Simulation summary

Crystal	Space group	Case	Functional	Remark	Result
wurtzite ZnO in which Na replaces 8.33% of the cations and 4.17% of the O sites are left vacant for charge compensation	-	stress-free, one quasi-random Zn44Na4O46 cell, single domain	r2SCAN+rVV10	not checked against measurements	C11 165 GPa; C12 104 GPa; C13 91 GPa; C33 175 GPa; C44 30 GPa
niobium disilicide	P6222	chromium hopping between interstitial positions	RPBE on r2SCAN geometries	not checked against measurements	migration energy along [001] 1.63 eV; migration energy for three-dimensional diffusion 1.77 eV; highest saddle-point energy along the Cr diffusion path relative to bulk Cr 4.30 eV
reaction AlH(Cp)* → Al(Cp)* + H* on Al/Co-terminated CoAl(110)	-	-	harmonic transition-state theory on rev-vdW-DF2	this method missed its lab check on barriers; an adsorbate's ring lies on the surface, and has nearly left its metal	log10 k_fwd (s⁻¹) at 200 °C 12.9; log10 k_fwd (s⁻¹) at 300 °C 12.9; log10 k_fwd (s⁻¹) at 400 °C 12.9
chd adsorbed on Rh(111) precovered with 1.9 (EtCp) per nm²	-	1.57 nm² cell, chd: 1,3-cyclohexadiene	optB88-vdW//rev-vdW-DF2	the same calculation in rev-vdW-DF2 missed its lab check on clean surfaces; the clean surface's cell may differ in width	coverage-induced change in adsorption energy from the clean surface (positive if weaker) 0.28 eV
tungsten	Pm-3n	manganese hopping between interstitial positions	PBEsol on r2SCAN geometries	not checked against measurements	highest saddle-point energy along the Mn diffusion path relative to bulk Mn 5.63 eV
free-standing (001) slab of monoclinic (P21/c) ZrO2 with 6 cation layers	-	2×1 cell, bare, doped with 1 Mg for Zr and 1 O vacancy per 54 Å² cell, dopants in the outermost cation layer	LDA on r2SCAN+rVV10 geometries	not checked against measurements	Mg solution energy with rocksalt MgO as source and monoclinic ZrO2 as sink 0.054 eV per Mg; change in vacuum-level offset upon doping (face nearer the dopants minus far face) -0.53 eV
reaction H2O* + O* → 2 OH* on Al/Cu-terminated η2-CuAl(001) (axes b < c < a)	-	-	r2SCAN+rVV10//rev-vdW-DF2	the same calculation in rev-vdW-DF2 missed its lab check	activation energy relative to the separately adsorbed reactants 0.19 eV
TaN/o-Hf0.5Zr0.5O2/TaN stack in short circuit ((001)-oriented Pca2_1 film, Ta-terminated (111) electrodes)	-	8 cation planes thick, ordered alloy, rock-salt TaN strained to fit the film, abrupt single-domain model, polarization counted from cubic fluorite, with 1/2 O removed and 1/2 N added for each outermost cation at its top interface, polarized toward the top interface, at the interface that the polarization points away from	r2SCAN+rVV10	not checked against measurements; an electrode reconstructed	distance between the film's outermost cation plane and the first electrode plane 2.78 Å; buckling of the interfacial electrode plane 0.12 Å; electrode Bader charge (half nearest the interface) 4.94 e/nm²; mean QTAIM charge of the outermost O atoms in the film -1.35 e; largest outward offset of the film's O from its terminal cation layer 1.57 Å
hydrogen adatom on Si-terminated TaSi2(10-12) bearing 13.8 preadsorbed hydrogen atoms per square nanometre	-	1.53 nm² cell	rev-vdW-DF2	the surface itself rearranges	Bader net charge Q_ads -0.59 e; Δφ on adsorption -0.06 eV; highest-frequency harmonic mode of the adsorbate 1582 cm^-1
gold	Fm-3m	in shear on (111) along [1-10], other stresses relaxed	r2SCAN	this method missed its lab check; so low a stress is rough, and there may be a later peak	τ_ideal (true shear stress, first peak) 0.64 GPa; τ_ideal/G 0.052
pristine AlN(10-10)	-	surface N atom (bonded to 3 Al, and to Ru of the adsorbate; level with the adsorbate-free surface's top heavy atom; one of 2 alike) beside adsorbed RuCp2 (with a ligand detached from its metal), coverage 1.08 per nm²	HSE06 ΔSCF on r2SCAN+rVV10 geometries	its lab check passed, but had no case like this; partly dissociated, with a bond stretched by over 18%	N 1s binding energy shift relative to the substrate peak -0.28 eV
a regular Si-Si bond with added 2 F near the interface of SiO2 on Si0.5Ge0.5(001) strained to Si	-	1.6 Å into the Si0.5Ge0.5 from interface 1	HSE06	one site in one model; its depth differs with its charge	M_tot (spin) for charge state 0 0.00 μ_B
Mo(211) surface carrying 1.0 adsorbed nitrogen atoms per nm², with no termination before adsorption	-	removal of one surface atom as Mo(g), 0.97 nm² cell	r2SCAN+rVV10	not checked against measurements; an upper bound; its electronic state is in doubt; r2SCAN+rVV10's magnetism here may be an artefact	minimum removal energy over the sites sampled, any ligands coming from the surface 7.29 eV
BAs:Se (F-43m, [Se] = 2.3×10²¹ cm⁻³, 6.25% of the As sublattice)	-	periodic array of neutral dopants, at the undoped r2SCAN lattice, no spin-orbit coupling	r2SCAN	not checked against measurements	EF − E_CBM 0.417 eV
MgZn3Se4	P-43m	Rh on Mg's site, an ordered alloy	r2SCAN	the spin is unsure	number of unpaired electrons in the +2 charge state 1; number of unpaired electrons in the +1 charge state 2; number of unpaired electrons in the 0 charge state 3; number of unpaired electrons in the -1 charge state 2; local magnetic moment on the Rh atom in charge state +2, within its PAW sphere 0.55 μ_B; local magnetic moment on the Rh atom in charge state +1, within its PAW sphere 1.23 μ_B
pristine (0001) facet of Re	-	ordered monolayer of the carboxylic acid C19H38O2 (R-COOH → RCOO* + ½ H2, R = octadecyl), 5.08 molecules per nm², 1 per cell	BEEF-vdW on rev-vdW-DF2 geometries	not checked against measurements	SAM formation energy per molecule vs the unfunctionalized surface and gas-phase precursor (negative if exothermic) -2.06 eV; WF of the uncoated surface 5.23 eV